Simulation summary

According to HSE06, MgAl2TiO6 (space group P-3m1) (on the lattice of MgAl2ZrO6) has a calculated bandgap energy of 1.43 eV. At the WC level, Ru2HfVN4 (space group R3m) shows a magnetic moment per atom of 0.12 μB per atom.